Computed values

DD-r2SCAN gives interstitial oxygen (O_i) in α-Al2O3 [R-3c] (net spin 1 μB at charge +1 and 0 μB at charge 0) (remark: the carrier changes its orbital on the way; from an extrapolated curve; such barriers missed their lab check, and real ones can be far lower) a classical hole-capture energy barrier from the crossing of the configuration-coordinate curves, initial charge 0 of 0.03 eV.

DD-r2SCAN predicts that substitutional yttrium on the silicon site (Y_Si) in zincblende SiGe (an ordered alloy, net spin 1 μB at charge 0 and 0 μB at charge -1) (remark: from an extrapolated curve; such barriers missed their lab check, and real ones can be far lower) has a classical hole-capture energy barrier from the crossing of the configuration-coordinate curves, initial charge -1 of 0.09 eV.

HISS gives a nitrogen vacancy paired with a silicon antisite on the nitrogen site (V_N–Si_N) in beta-Si3N4 (on the N site with 3 Si neighbours at a mean 1.73 Å and the N site with 3 Si neighbours at a mean 1.74 Å, net spin 1 μB at charge +3 and 0 μB at charge +2) (remark: the pair isn't bound at some charges; such barriers missed their lab check, and real ones can be far lower) a classical hole-capture energy barrier from the crossing of the configuration-coordinate curves, initial charge +2 of 0.02 eV and a nonradiative hole capture barrier in the Marcus approximation, charge state +2 before capture of 0.02 eV.

DD-r2SCAN predicts that substitutional boron on the silicon site (B_Si) in α-quartz SiO2 [P3221] (net spin 2 μB at charge +1 and 1 μB at charge 0, in a metastable form at charge +1) (remark: the same atoms are lower as another defect; the carrier changes its orbital on the way; from an extrapolated curve; such barriers missed their lab check, and real ones can be far lower) has a classical hole-capture energy barrier from the crossing of the configuration-coordinate curves, initial charge 0 of 0.00 eV.